DFT results

According to DFT-PBEsol, ordered Sn₀.₅Ge₀.₅O₂ (Cmmm, #65) has a unit-cell parameter a of 6.450 Å, a unit-cell edge length b of 6.562 Å, a unit cell dimension c of 3.060 Å, a crystal density of 6.547 g/cm^3, an average nearest-neighbor distance of 1.929 Å and a shortest center-to-vertex distance in the O coordination polyhedron of 1.883 Å.
According to DFT-r2SCAN, SnGe₆C (P3m1, #156) (+2% uniaxial strain parallel to [0001]) has a unit-cell parameter a of 3.886 Å, a unit cell dimension c of 13.11 Å, a crystal density of 5.488 g/cm^3, an average nearest-neighbor distance of 2.309 Å, a shortest center-to-vertex distance in the Ge coordination polyhedron of 2.015 Å and a maximum distance from Ge to its first-shell neighbors of 2.712 Å.
At the DFT-PBEsol level, NbTa₂TiC₄ (R3m, #160) (-2% (0001) biaxial strain) shows a unit-cell parameter a of 3.059 Å, a unit cell dimension c of 30.93 Å, a crystal density of 10.94 g/cm^3, an average nearest-neighbor distance of 2.178 Å, a shortest center-to-vertex distance in the Nb coordination polyhedron of 2.196 Å and a maximum distance from Nb to its first-shell neighbors of 2.207 Å.
According to DFT-r2SCAN, Al₃Ta₂C₄ (P6₃/mmc, #194) (-2% (11-20) biaxial strain) has a unit-cell parameter a of 3.245 Å, a unit cell dimension c of 21.07 Å, a crystal density of 8.346 g/cm^3, an average nearest-neighbor distance of 2.027 Å, a shortest center-to-vertex distance in the Ta coordination polyhedron of 2.182 Å and a maximum distance from Ta to its first-shell neighbors of 2.446 Å.
According to PBE+D3(BJ), Mo2SSe3 (P3m1) has a unit-cell parameter a of 3.244 Å, a unit cell dimension c of 12.57 Å, a crystal density of 6.683 g/cm^3 and an average nearest-neighbor distance of 2.485 Å.
According to DFT-PBEsol, Mn4N (Pm-3m) (-2.4% biaxial strain in the (111) plane) has a unit-cell parameter a of 3.650 Å, a crystal density of 7.993 g/cm^3, an average nearest-neighbor distance of 1.969 Å, a shortest center-to-vertex distance in the Mn coordination polyhedron of 1.825 Å, a maximum distance from Mn to its first-shell neighbors of 2.618 Å and a strain perpendicular to the (111) plane of 1.869 %. Measurements on unstrained Mn4N (Pm-3m) find a density of 6.789 g/cm³ (X-ray density). Measurements on unstrained Mn4N (ε, cubic perovskite type, Pm-3m) find a = 3.865 Å.
At the DFT-PBE level, ordered W₀.₁₂₅Mo₀.₈₇₅N (P2/m, #10) (+1% uniaxial strain parallel to [100]) shows a unit-cell parameter a of 5.007 Å, a unit-cell edge length b of 2.849 Å, a unit cell dimension c of 11.42 Å, a crystal density of 9.865 g/cm^3, an average nearest-neighbor distance of 2.169 Å and a shortest center-to-vertex distance in the N coordination polyhedron of 2.150 Å.
At the DFT-PBEsol level, Nb₅TaN₆ (Pmm2, #25) (+0.5% (100) biaxial strain) shows a unit-cell parameter a of 2.921 Å, a unit-cell edge length b of 8.611 Å, a unit cell dimension c of 5.093 Å, a crystal density of 9.456 g/cm^3, an average nearest-neighbor distance of 2.215 Å and a shortest center-to-vertex distance in the Ta coordination polyhedron of 2.213 Å.
At the r²SCAN+rVV10 level, PbSnSSe (P-6m2) shows a unit-cell parameter a of 3.857 Å, a unit cell dimension c of 22.08 Å, a crystal density of 5.101 g/cm^3, an average nearest-neighbor distance of 2.691 Å, a shortest center-to-vertex distance in the Sn coordination polyhedron of 2.717 Å and a maximum distance from Sn to its first-shell neighbors of 2.717 Å.
According to DFT-PBE, NiTmSi (P2₁3, #198) has a unit-cell parameter a of 5.969 Å.
At the DFT-PBEsol level, WC-type MoN (P-6m2) (-1.5% biaxial strain in the (0001) plane) shows a unit-cell parameter a of 2.803 Å, a unit cell dimension c of 2.855 Å, a crystal density of 9.399 g/cm^3, an average nearest-neighbor distance of 2.158 Å, a shortest center-to-vertex distance in the N coordination polyhedron of 2.158 Å and a maximum distance from N to its first-shell neighbors of 2.158 Å. As measured, unstrained MoN (Bh, P-6m2) has a = 2.87, c = 2.81 Å. As measured, unstrained MoN (hexagonal) has a density of 9.18 g/cm³ (theoretical density).
According to DFT-PBEsol, SnInO₃Br (Pmmm, #47) (+0.8% (001) biaxial strain) has a unit-cell parameter a of 3.625 Å, a unit-cell edge length b of 4.033 Å, a unit cell dimension c of 6.579 Å, a crystal density of 6.239 g/cm^3, an average nearest-neighbor distance of 2.124 Å and a shortest center-to-vertex distance in the In coordination polyhedron of 2.000 Å.